Computed values

compound & system & functional & remark & result \\
\hline
gaseous Mn(CF3)(CO)4⁻ & doublet, anion of: tetracarbonyl(trifluoromethyl)manganese & ωB97X-D3(BJ) & - & Hirshfeld charge q(Mn) -0.10 e; total Hirshfeld charge of the CF₃ fragment -0.39 e; lowest carbonyl ligand Hirshfeld charge q(CO) -0.16 e; max. signed Hirshfeld charge on one CO ligand -0.10 e; spin population (Hirshfeld) of the manganese atom 0.65; Hirshfeld spin population on the CF3 ligand 0.03 \\
clean InP(110) surface & reaction Ga(CH3)3(g) → Ga(CH3)2* + CH3* (dissociative adsorption; Ga(CH3)2 goes to the P atom and CH3 to the In atom) at two top atoms that face each other across a trough (bare In and bare P), simulation cell of area 1.47 nm² & transition-state theory on r2SCAN+rVV10 & this method missed its lab check on barriers & log10 k for the surface reaction of the adsorbed reactant (k in s⁻¹, 400 °C) 11.9; log10 k for the surface reaction of the adsorbed reactant (k in s⁻¹, 550 °C) 12.0; log10 k for the surface reaction of the adsorbed reactant (k in s⁻¹, 700 °C) 12.1 \\